1. MoCrRe$_{2}$O$_{12}$ (space group I4/mmm): DFT-PBE (remark: doubtful: the cell and its end members may not have kept one structure) alloy formation enthalpy from the P4/mmm parent compounds ReMoO$_{6}$ and ReCrO$_{6}$ -12.47 meV atom⁻¹